Simulation summary

compound  system  method  remark  result
Au(111) (clean surface)  ordered monolayer of the carboxylic acid C13H26O2 (R-COOH → RCOO* + ½ H2, R = dodecyl), Γ = 3.92 molecules nm⁻², 2/cell  rev-vdW-DF2  without the herringbone reconstruction  number of gauche bonds in the tails 0 per cell; mean number of bonds to the surface 2 per molecule; mean bond length from the molecule's O to the surface's Au 2.24 Å
Cu(111) (clean surface)  ordered monolayer of the alkyne C14H26 (R-C≡CH → RCC* + ½ H2, R = dodecyl), Γ = 3.64 molecules nm⁻², 1/cell  rev-vdW-DF2  -  number of gauche bonds in the tails 0 per cell; mean number of bonds to the surface 4 per molecule; mean bond length from the molecule's C to the surface's Cu 2.12 Å